DFT results

## SnAgMg (110) surface (I4/mmm), 6.8 Å thin film
r2SCAN+SOC results
WF: 4.19 eV

## Ag3TeSe4 (Pmn21), (010) surface, 14.5 Å film
DFT (r2SCAN) results
WF: 5.59 eV

## BaTeSe (100) surface (Imm2), 8.7 Å thin film
MS-B86bl results
remark: doubtful
WF: 4.33 eV

## Al3NiSc3Si2, thin film exposing the (10-10) face, slab thickness of about 11 Å, surface indexed in the ordered cell
hybrid DFT (HSE06) results
WF: 3.42 eV

## SnY2N (11-20) surface (R-3m), 7.0 Å thin film
DFT (r2SCAN) results
WF: 3.16 eV

## ordered LaP0.8As0.2, thin film exposing the (001) face, roughly 11 Å in thickness, a {110} face of the cubic parent, outermost lanthanum substituted with cerium
DFT (PBEsol) results
WF: 3.36 eV

## Ga2CuBa8 (110) surface (C2/m), 10.8 Å thin film
DFT (PBEsol) results
WF: 2.30 eV

## Ga6Ir4Y, thin film exposing the (001) face, ~9 Å thick, indexed on the ordered crystal's axes, outermost Ga replaced by Ge
DFT (PBEsol) results
WF: 4.95 eV

## CdSn5Se6 (C2/m), (010) surface, 6.3 Å film
HISS results
remark: doubtful
WF: 4.41 eV

## Al5Rh6Hf (010) surface (Cmmm), 12.6 Å thin film
hybrid DFT (HSE06) results
WF: 4.94 eV

## AlInSr3Si2 (010) surface (Imm2), 11.9 Å thin film
DFT (PBEsol) results
WF: 3.31 eV

## NbTiO4 (100) surface (Pmma), 3.9 Å thin film
DFT (LDA) results
remark: doubtful
WF: 4.16 eV

## Ta2V2C3 (C2/m), (001) surface, 14.9 Å film
r2SCAN+SOC results
WF: 3.77 eV

## CdI2, Al_Cd center in a sheet, site fraction 1/12
vdW-DF2 results
WF: 4.71 eV

## Cu3Au2, thin film exposing the (001) face, about 15 Å thick, with palladium in place of the outermost gold
DFT (r2SCAN) results
WF: 4.59 eV

## InSrP, thin film exposing the (100) face, ~7 Å thick, indexed on the ordered crystal's axes, outermost Sr replaced by Ba
WC results
WF: 3.10 eV

## Pb3Li8 (110) surface (C2/m), 8.1 Å thin film
r2SCAN+rVV10+SOC results
WF: 3.70 eV

## MoRu3Si2, (110) film, about 8 Å thick (on the ordered crystal's own axes), with Ni for the outermost Ru
DFT (r2SCAN) results
WF: 4.57 eV

## Rh4Ru (10-11) surface (R-3m), 6.9 Å thin film
DFT (PBEsol) results
WF: 4.91 eV

## Nb2Hf3C3N2 (110) surface (I4/mmm), 9.0 Å thin film
hybrid DFT (HSE06) results
WF: 2.89 eV

## Nb5Ta6 (001) surface (C2/m), 6.2 Å thin film
DFT (r2SCAN) results
WF: 3.72 eV

## β-ThSi2 (11-20) surface, 12.3 Å thin film
DFT (r2SCAN) results
WF: 3.65 eV

## Fe3C-type Pt3Si (100) surface, 8.3 Å thin film
HSEsol results
WF: 5.07 eV

## Pt3VS4Se4, ultrathin sheet
DFT (PBEsol) results
remark: doubtful
WF: 5.13 eV

## CuAuPt4 (101) surface (P4/mmm), 10.7 Å thin film
DFT (r2SCAN) results
WF: 5.20 eV

## LaAuGaAl2 (Imm2), (100) surface, 8.6 Å film
WC results
WF: 3.78 eV

## Fe13Si2 (C2/m), (100) surface, 11.3 Å film
TASK results
remark: doubtful
WF: 3.98 eV

## PtFe3 (100) surface (I4/mmm), 3.7 Å thin film
DFT (PBEsol) results
WF: 4.78 eV

## Au2Nb (10-10) surface (P6/mmm), 4.0 Å thin film
HSEsol+SOC results
WF: 5.45 eV

## Al3CuNi2Y3, thin film exposing the (10-10) face, slab thickness of about 12 Å, surface indexed in the ordered cell
HSE12 results
WF: 2.93 eV

## Pt2CoRh (11-20) surface (R-3m), 9.4 Å thin film
hybrid DFT (HSE06) results
remark: doubtful
WF: 4.60 eV

## NiNb2Ge2 (001) surface (C2/m), 8.2 Å thin film
r2SCAN+rVV10 results
WF: 4.15 eV